Simulation summary

crystal; symmetry; case; functional; remark; result
amorphous InGaZnO_x (In/Ga/Zn molar ratio 4/2/3); -; "Zn atom (bonded to 4 O; 2.85 Å from the defect) at an O vacancy (charge 0; the missing O was bonded to 3 In; nearest metals In at 1.5 Å, In at 2.1 Å, In at 2.5 Å, Zn at 2.8 Å and Zn at 3.3 Å)"; r2SCAN; "such values missed their lab check; a learned potential made the glass; the sign means little, as η is near 1"; "C_Q(⁶⁷Zn) -14.9 MHz; EFG tensor asymmetry 0.92"
Hf(OEt)4 adsorbed on hydroxylated α-Al2O3(0001), with 15.3 bridging OH per nm²; -; molecular adsorption, coverage 0.73 nm⁻²; ωB97M-V//r2SCAN+rVV10; "not checked against measurements; counts from the monomer, though the vapour can be largely dimers"; E_ads (negative for stable adsorption) -2.07 eV
polar orthorhombic (Pca21) ZrO2 with Gd on 6.25% of the cation sites and compensating vacancies on 1.56% of the O sites; -; stress-free, one quasi-random Zr30Gd2O63 cell, uniform polarization reversal through the tetragonal structure; r2SCAN+rVV10; not checked against measurements; "activation barrier for ferroelectric switching 27.8 meV per formula unit; end-point energy difference of the switching path (final minus initial) at fixed dopant arrangement 15.7 meV per formula unit; Ps along c (ΔP/2) 47.7 μC/cm2"
short-circuited CoSi2(001)/AlN(0001)/CoSi2(001) capacitor with a wurtzite film and Si-terminated electrodes; -; 8 cation planes thick, fluorite-type CoSi2 strained to fit the film, abrupt single-domain model, planes counted from the interface that the polarization points away from; r2SCAN+rVV10; "not checked against measurements; an electrode reconstructed"; "mean Bader charge per cation in cation plane 1 2.40 e; mean Bader charge per cation in cation plane 2 2.40 e; mean Bader charge per cation in cation plane 3 2.40 e; mean Bader charge per cation in cation plane 4 2.40 e; mean Bader charge per cation in cation plane 5 2.40 e; mean Bader charge per cation in cation plane 6 2.40 e"
Ca5Ir; Pnma; r2SCAN-optimized geometry with lattice parameters c < a < b; HSE06; -; areal ballistic conductance for transport normal to the (111) plane 0.259 ×10¹⁵ S/m²
Cl in place of one Ti atom 4.2 Å below the Si-terminated C49-TiSi2(021) surface; -; axes a < c < b, Cl relaxes off the site; rev-vdW-DF2; "this method missed its lab check on pure metals; the real surface would probably be partly covered by its own adatoms; reference state: a host atom moved far off its site"; segregation energy E_seg with respect to the same type of site at a depth of 4.5 Å (negative if this site is favoured) 0.78 eV
reaction Mo(CH2CHCH2)Cp(CO)2* → Mo(CH2CHCH)Cp(CO)2* + H* on Mo(110) precovered with 11.4 H per nm²; -; simulation cell of 1.75 nm² in the surface plane; optB88-vdW//rev-vdW-DF2; "the same calculation in rev-vdW-DF2 missed its lab check on clean surfaces' barriers; an adsorbed state may be short-lived"; forward activation barrier from the adsorbed reactant 0.43 eV
H2 on Co(0001); -; -; optB88-vdW//rev-vdW-DF2; the same calculation in rev-vdW-DF2 missed its lab check on binding energies; "harmonic free energy of adsorption at 10 Pa and 200 °C 0.72 eV; harmonic free energy of adsorption at 10 Pa and 300 °C 0.91 eV; harmonic free energy of adsorption at 10 Pa and 400 °C 1.10 eV"
amorphous MoO3 with 4.1 OH per nm² (a model of molybdenum's native oxide) versus methylated amorphous SiO2 (a model of SiOCH), with 2.8 Si-CH3 and 1.4 OH per nm²; -; initial uptake of tricarbonyl(2,3-dimethylbutadiene)ruthenium with no inhibitor, precursor pressure of 10 Pa; transition-state theory on HSE06-D3(BJ)//r2SCAN+rVV10 (no better than guessing on published processes); "r2SCAN+rVV10 missed its lab check on sticking probabilities; first steps on ideal surfaces, not a film's selectivity; one patch of a glass that a learned potential made; the limits are for a further step that takes 1 s or no time; the slab may have a lower form; this approach missed its lab check on selectivity; uptake on SiOCH may be too low; uptake on oxidised Mo is rough"; "lower bound of log10 of the oxidized-Mo-to-SiOCH uptake-rate ratio at 150 °C 7.0; lower bound of log10 of the oxidized-Mo-to-SiOCH uptake-rate ratio at 250 °C 3.2; lower bound of log10 of the oxidized-Mo-to-SiOCH uptake-rate ratio at 350 °C 2.7; upper bound of the log10 uptake-rate ratio of oxidised Mo to SiOCH at 150 °C 11.3; upper bound of the log10 uptake-rate ratio of oxidised Mo to SiOCH at 250 °C 11.5; upper bound of the log10 uptake-rate ratio of oxidised Mo to SiOCH at 350 °C 10.9"
Mg-for-Ti substitution complexed with V_O at a tetragonal BaTiO3 180° DW (wall plane (100)); -; with a and b clamped to SrTiO3, charge 0, defect at (0.5, 0.5, 0.5) and (0.5, 0.5, 0) of the non-polar parent's cell, one defect per 65 Å² of wall; PBEsol on r2SCAN+rVV10 geometries; "not checked against measurements; the defect partly reverses its neighbours"; "defect–domain-wall binding energy (positive = attractive) 0.033 eV; magnitude of ΔE between the domains on either side of the wall 0.031 eV"
reaction H2* + I* → HI* + H* on Si-terminated TiSi(210) (axes b < c < a); -; -; harmonic transition-state theory on r2SCAN+rVV10//rev-vdW-DF2; the same calculation in rev-vdW-DF2 missed its lab check on barriers; "base-10 logarithm of the per-site forward rate constant in s⁻¹ at 200 °C and unit coverages -1.5; base-10 logarithm of the per-site forward rate constant in s⁻¹ at 300 °C and unit coverages 0.9; base-10 logarithm of the per-site forward rate constant in s⁻¹ at 400 °C and unit coverages 2.7; log10 of the reverse rate coefficient in s⁻¹ per surface site at 300 °C, for unit coverages of the reacting species 9.8"
gaseous RuF3Cl; -; name: chlorotrifluororuthenium; PBE0-D3(BJ)//ωB97X-D3(BJ); "not checked against measurements; a ground state's spin is unsure"; "vertical ionisation energy (VIE) 11.79 eV; adiabatic ionisation energy 10.83 eV; E(neutral) − E(anion) with both at the neutral equilibrium geometry 3.90 eV; electron affinity E(optimized neutral) − E(optimized anion) 4.34 eV"